Crystal; Space group; Theory; Formation energy [eV per atom]
cubic Cs2TlGaCl6; Fm-3m; BEEF-vdW; -1.6
tetragonal AgZr6Al; P4/mmm; DFT-PBEsol; -0.2
trigonal ZrSn3S3Se5; P3m1; rVV10; -0.6
orthorhombic Pt3Pd3Ag3InGa2; Cmm2; DFT-r2SCAN; -0.4